antipolar orthorhombic (Pbca) Hf0.5Zr0.5O2 with Dy on 6.25% of the cation sites and compensating vacancies on 1.56% of the O sites, stress-free, one quasi-random Hf15Zr15Dy2O63 cell
functional: r2SCAN+rVV10
remark: not checked against measurements
energy referenced to the polar Pca21 structure: -12.7 meV per formula unit

the reaction CH2CC* → CHCC* + H* on Mo(110)
functional: harmonic transition-state theory on optB88-vdW//rev-vdW-DF2
remark: the same calculation in rev-vdW-DF2 missed its lab check on barriers
log10(k<sub>f</sub>/s⁻¹) at 200 °C: 6.9
log10(k<sub>f</sub>/s⁻¹) at 300 °C: 8.0
log10(k<sub>f</sub>/s⁻¹) at 400 °C: 8.7
300 °C reverse rate constant per site at unit coverages, log10(k/s⁻¹): 4.3

TiAl3-type TaPd<sub>3</sub>, averaged over orientations, single crystal with fully diffuse surfaces
functional: PBEsol + a Boltzmann size-effect model
remark: not checked against measurements; its bulk resistivity comes from a calculation that missed its lab check
square-wire resistivity at 295 K and 5 nm linewidth: 39.8 μΩ·cm
square-wire resistivity at 295 K and 10 nm linewidth: 24.7 μΩ·cm
square-wire resistivity at 295 K and 20 nm linewidth: 16.9 μΩ·cm
square-wire resistivity at 295 K and 50 nm linewidth: 12.4 μΩ·cm

cleavage of the Al–O bond by HCl in water for the Al(OH)<sub>2</sub>(H<sub>2</sub>O)-OAl(OH)<sub>2</sub>(H<sub>2</sub>O) cluster model of Al<sub>2</sub>O<sub>3</sub>, 3 further explicit waters, etchant at 1 mol/L, its parts already together, a path on which the metal first binds the new group
functional: ωB97M-V/C-PCM//B3LYP-D4
remark: this method missed its lab check; the change with temperature is unreliable; the metal has fewer neighbors than in many solids, so may react far more easily than its film; the metal may hold too few waters; ωB97M-V's barriers on metals are below measured ones; forms with a further bridge, which can be much lower, were left out
log10 of the reaction rate per bond in 1/s from the Eyring equation at 80 °C with the preassociated etchant complex at 1 M: 3.8

Ru(0001)-p(2×2)-O (θ = 1/4, hcp sites), N atom (bonded to 2 C and Mo; N-C 1.45 to 1.46 Å, N-Mo 2.00 Å) of intact adsorbed Mo(NMe2)4, coverage 0.99 per nm²
functional: PBEsol ΔSCF on r2SCAN+rVV10 geometries
remark: not checked against measurements; partly dissociated, with a bond stretched by over 18%
core-level N 1s binding-energy shift (relative to N bonded to 2 C and Mo in gaseous Mo(NMe2)4, after adding the adsorbate-free surface's work function): 0.09 eV

a-SiO<sub>2</sub> with OH:Si = 1:6 (Si<sub>36</sub>O<sub>75</sub>H<sub>6</sub> cell), reaction Si-O + NH3 → Si-NH2 + H-O of one molecule with one Si-O bond, at one 1.63 Å bond picked for a low transition state, with the attacked Si bonded to 4 O, and the leaving O to 2 Si at an angle of 138° to the bond, in the product
functional: r2SCAN+rVV10
remark: the glass is a bond-switching model
partial charge of the attacked silicon from Bader analysis: 3.22 e
q<sub>Bader</sub>(leaving O): -1.52 e
partial charge (Bader) on the molecule's N: -1.61 e
Bader charge on the transferred H atom: 0.67 e

Mn segregant at the Σ11 (113)[1-10] STGB in fcc Rh, one solute atom per 0.84 nm²
functional: RPBE
remark: the same calculation in r2SCAN missed its lab check
segregation energy at the most stable site, relative to a substitutional site in bulk Rh (negative = favorable segregation): -0.06 eV

Si(100)-(2×1), with one H on each dimer atom, etch step (*Si)2(*SiH)SiH + H(g) → (*Si)2SiH2 + *SiH• (H• breaking the Si-Si dimer bond; biaxially strained by -2%), 1.14 nm² cell
functional: r2SCAN+rVV10
remark: its k-points omit Γ, so the gap may be too wide
highest occupied orbital energy of the initial slab on the absolute vacuum scale: -5.05 eV
slab conduction band minimum (CBM) including surface states, relative to vacuum, before reaction: -3.39 eV

amorphous In-Ga-Zn-O (In:Ga:Zn = 5:1:3), In atom (neighbours O at 2.04, 2.20, 2.21, 2.35 and 2.43 Å; H at 1.89 Å; nearest metal Zn at 3.18 Å; 1.89 Å from the defect) at an O vacancy holding one H (charge +1; as H on metal; the missing O was bonded to 3 In and 1 Zn; nearest metals Zn at 1.6 Å, In at 2.1 Å, In at 2.6 Å, Zn at 3.0 Å and In at 3.0 Å)
functional: DFT-r2SCAN
remark: not checked against measurements; a learned potential made the glass; without the cell's charged background, about 0.2 eV higher per unit of positive charge; with the core hole its sign may differ
initial-state In 1s core-level binding energy shift relative to the In average in the defect-free film: 0.36 eV
initial-state contribution to the In 1s binding energy shift, referenced to the same atom with no defect present: 0.43 eV

hydroxylated (-111) surface of monoclinic ZrO<sub>2</sub>, with 4.5 bridging OH groups per nm², reaction O-H* + HfCl4 → O-HfCl3* + HCl at a full inhibitor layer of trimethoxy(propyl)silane (bound by Si(nPr)(OMe)3 + H* → SiC5H13O2* + CH4O; 2.3 per nm²), less one molecule per cell,, 1.33 nm² cell, gas at 10 Pa
functional: transition-state theory on r2SCAN+rVV10
remark: not checked against measurements; no saddle was found; the products lie above the transition state; with estimated vibrations
log10 of the site-normalised net rate (s⁻¹) at 150 °C, parallel reactions not considered: 2.0
log10 of the site-normalised net rate (s⁻¹) at 250 °C, parallel reactions not considered: 4.0
log10 of the site-normalised net rate (s⁻¹) at 350 °C, parallel reactions not considered: 4.1

monoclinic HfO2 in P21/c, Sn on Hf's site next to interstitial N, charge -1, at a 3-fold site of O, C1 symmetry, local vibrational mode: the only one, mainly a stretch of O-N
functional: RPBE at r2SCAN's lattice
remark: its lab check passed, but had no case like this
harmonic frequency: 958 cm⁻¹

otherwise H-covered Ge(110), reaction SiH2Cl* + H* → SiH2* + HCl(g) (elimination from an adsorbed fragment; the group's Cl leaves with the other site's H) at two bonded surface atoms (Ge-SiH2Cl and Ge-H), 1.36 nm² cell
functional: HSE06-D3(BJ)//r2SCAN+rVV10
remark: not checked against measurements; other bonds change too
ΔE<sub>rxn</sub> (separated products): 2.50 eV
reaction energy with products still adsorbed: 2.16 eV
E<sub>des</sub> of the gaseous product: 0.34 eV

the reaction Al(N(CH3)2)F* → AlF* + N(CH3)2* on Al-terminated γ-TiAl(110)
functional: r2SCAN+rVV10//rev-vdW-DF2
remark: the same calculation in rev-vdW-DF2 missed its lab check; the slab's lower magnetic state isn't used
activation energy from the adsorbed reactant: 0.99 eV

GaN in P6<sub>3</sub>mc, Ge solute atom at an N lattice site near the I2 SF on (0001), charge -1
functional: DFT-r2SCAN
Q<sub>Bader</sub>(Ge), site nearest the fault plane: -0.77 e
shortest interatomic distance from Ge at the site adjacent to the fault plane (closest site): 2.208 Å
QTAIM charge of Ge at a site remote from the fault: -0.81 e
d<sub>NN</sub>(Ge) far from the fault: 2.21 Å

clean Si(001)-2×1, with one Ge atom in the nearest like top site that isn't bonded to the site, reaction Si2H6(g) → Si2H5* + H* (dissociative adsorption) at the two atoms of one dimer (bare Si and bare Si), 2.36 nm² cell
functional: r2SCAN+rVV10
TS distance between the two Si atoms that become bonded: 2.91 Å
transition-state interatomic distance of the H–Si bond made in the reaction: 1.62 Å
TS bond length of the Si–H bond that is cleaved: 1.69 Å
lower-bound estimate of the transition structure's imaginary frequency: 139 cm⁻¹

perovskite SrTiO3 with 1 Zn for Sr in 8 formula units, stress-free, space group Amm2, pseudocubic axes a ≤ b ≤ c
functional: DFT-PBEsol
remark: not checked against measurements; omits the quantum motion that keeps real SrTiO3 non-polar; includes local shifts around the defects
average polar displacement of Ti along a: 0.000 Å
mean polar off-centring of titanium along the b axis: 0.116 Å
mean Ti polar displacement along the c axis: 0.116 Å

non-crystalline In-Ga oxide of metal composition In:Ga = 3:1, O atom (neighbours Ga at 1.91 Å (which has 5 O), Ga at 1.93 Å (5 O), In at 2.13 Å (5 O); 3.03 Å from the defect) at an O vacancy (charge 0; the missing O was bonded to 1 In and 2 Ga; nearest metals Ga at 2.0 Å, In at 2.0 Å, Ga at 2.7 Å, Ga at 3.2 Å and In at 3.5 Å)
functional: HSE06 on r2SCAN geometries
remark: such values missed their lab check; a learned potential made the glass
¹⁷O quadrupolar coupling constant C_Q: 3.70 MHz
η<sub>Q</sub>: 0.59

aqueous-phase [Si(OH)<sub>4</sub>], tetrahedral, singlet
functional: B3LYP-D4/C-PCM with no outer waters
distance from the most positive H to its bonded O atom: 0.969 Å
zero point energy E<sub>ZP</sub>: 148.4 kJ mol⁻¹
harmonic wavenumber of the Si–ligand breathing mode (symmetric stretch): 768 cm⁻¹
coordination number of Si: 4

silicon-doped ZrO<sub>2</sub>, monoclinic P21/c polymorph, 6.25% cation-site doping, clamped to the polar phase's (001) plane at -1% biaxial strain, in its own lowest orientation, one quasi-random Zr30Si2O64 cell
functional: HSE06 on r2SCAN+rVV10 geometries
remark: not checked against measurements; the monoclinic phase is strongly distorted
calculated electronic band gap (counting any defect levels): 5.54 eV

e + GaBrI → I + GaBr+ + 2e (dissociative ionization, gas phase)
functional: r2SCAN-D4//ωB97X-D3(BJ)
remark: not checked against measurements
E<sub>th</sub> (thermochemical, 0 K): 10.72 eV

gaseous SiMe3(OEt)
functional: PBE0-D3(BJ)
Si-L bond length (L bound through C): 1.870 Å
Si-L bond length (L bound through O): 1.655 Å
central Si atomic charge from intrinsic atomic orbitals: 1.39 e
net atomic charge of the central silicon atom by Bader partitioning: 2.97 e

dissociative electron capture by RuF(NH<sub>2</sub>) in the gas phase giving RuF + NH<sub>2</sub>⁻
functional: B2GP-PLYP-D3(BJ)//ωB97X-D3(BJ)
remark: not checked against measurements
E<sub>th</sub> (thermochemical, 0 K): 2.72 eV

adsorbed CHF<sub>3</sub> on β-Si<sub>3</sub>N<sub>4</sub>(0001) with surface densities of 6.0 nm⁻² OH and 6.0 nm⁻² NH, coverage 0.67 per nm², intact
functional: r2SCAN+rVV10
remark: the surface is metastable, as it has a lower form
adsorbate charge state from Bader charge analysis (net charge, electron gain negative): -0.01 e
vacuum level shift upon adsorption: -0.16 eV

α-Al2O3 in R-3c, Si on Al's site next to a vacancy of Al, charge -1, spin 1/2, about C1 symmetry
functional: PBEsol on HSE06 geometries
combined contribution of all aluminum atoms to the net spin magnetisation: -0.01 electrons
combined contribution of all oxygen atoms to the net spin magnetisation: 1.01 electrons
combined contribution of all silicon atoms to the net spin magnetisation: 0.00 electrons